{"compound": "TiFeNiZn", "space_group": "F-43m", "method": "r2SCAN meta-GGA", "atomic volume [A^3/atom]": 12.1}
{"compound": "C7H6P2", "space_group": "P21", "method": "r2SCAN+D3(BJ)", "atomic volume [A^3/atom]": 11.7}
{"compound": "Ba4NiP", "space_group": "P2/m", "method": "PET-OMat-S (machine-learned potential)", "atomic volume [A^3/atom]": 48.2}
{"compound": "TiFe6Ge4Si2", "space_group": "P6/mmm", "system": "-1.5% uniaxial strain parallel to [1-100]", "method": "GGA-PBEsol", "remark": "doubtful", "atomic volume [A^3/atom]": 12.3}
{"compound": "Ca2ZnSO6", "space_group": "R-3", "method": "GGA-PBEsol", "atomic volume [A^3/atom]": 10.1}
{"compound": "NaAu3VTe4", "space_group": "P-43m", "method": "rMS-RPBEl", "atomic volume [A^3/atom]": 30.4}
{"compound": "Ba2AgNiSb2", "space_group": "P-6m2", "method": "r2SCAN meta-GGA", "atomic volume [A^3/atom]": 30.2}
{"compound": "MgSc2ZrO6", "space_group": "R3", "method": "MS0", "atomic volume [A^3/atom]": 11.8}
{"compound": "Hg2ZnSb2", "space_group": "P3m1", "system": "+0.5% biaxial strain in the (0001) plane", "method": "TM", "atomic volume [A^3/atom]": 25.0}
{"compound": "W2CoAl3", "space_group": "R-3m", "system": "biaxially strained by -3% in the (0001) plane", "method": "PET-OMAD-S (machine-learned potential)", "atomic volume [A^3/atom]": 12.9}
{"compound": "SrTlO3", "space_group": "Pm-3m", "method": "GGA-PBEsol", "atomic volume [A^3/atom]": 15.0}
{"compound": "Cr8Co6PdPt", "space_group": "P2/m", "method": "SevenNet-l3i5 (machine-learned potential)", "remark": "doubtful: it relaxed to a cell whose proportions differ from the given one's by over 8%", "atomic volume [A^3/atom]": 12.3}